Q: What does PBEsol give for the magnesium cadmium zinc selenide MgCdZnSe3 (R3m)?
A: The Debye temperature ΘD from the average sound velocity is 216.2 K.

Q: What does MACE-MPA-0 (machine-learned potential) give for AgAuSnO2 (C2/c)?
A: The Debye temperature ΘD from the average sound velocity is 145.0 K.

Task: estimate the HSE06 result for InAl2GaN2Sb2 (Pm).
Answer: Debye temperature ΘD from the average sound velocity 326.6 K

Task: estimate the PBEsol result for NbZn2Ga (P4/mmm).
Answer: Debye temperature ΘD from the average sound velocity 441.4 K

Q: What does PET-OMat-S (machine-learned potential) give for In2AlAs2N (Imm2)?
A: The Debye temperature ΘD from the average sound velocity is 246.9 K.

Task: estimate the LDA result for the potassium silver telluride KAgTe (P-6m2).
Answer: Debye temperature ΘD from the average sound velocity 192.4 K

Q: What does HSE06 give for MgRuGa intermetallic (I4mm)?
A: The Debye temperature ΘD from the average sound velocity is 405.7 K.

Task: estimate the PBEsol result for Ta2V2CN3 (Pm).
Answer: Debye temperature ΘD from the average sound velocity 688.7 K

Task: estimate the r2SCAN result for Ti2ZnGa5 intermetallic (Cmmm).
Answer: Debye temperature ΘD from the average sound velocity 449.3 K

Task: estimate the PBEsol result for the scandium yttrium aluminum nitride Sc2YAlN4 (P3m1).
Answer: Debye temperature ΘD from the average sound velocity 506.1 K

Task: estimate the PBEsol result for Pb3Ge3Si2 (Pmm2).
Answer: Debye temperature ΘD from the average sound velocity 192.0 K

Task: estimate the PBEsol result for Mo4Rh3Pt intermetallic (Fmm2).
Answer: Debye temperature ΘD from the average sound velocity 491.8 K

Task: estimate the PBEsol result for Ta2Mn intermetallic (I4/mmm).
Answer: Debye temperature ΘD from the average sound velocity 348.5 K

Q: What does PBEsol give for Pb3C2Ge (Imm2)?
A: The Debye temperature ΘD from the average sound velocity is 220.3 K.

Task: estimate the SG4 result for TiVMoRu (F-43m).
Answer: Debye temperature ΘD from the average sound velocity 470.3 K

Q: What does PBEsol give for the lithium actinium lead selenide LiAcPb2Se4 (I4/mmm)?
A: The Debye temperature ΘD from the average sound velocity is 202.3 K.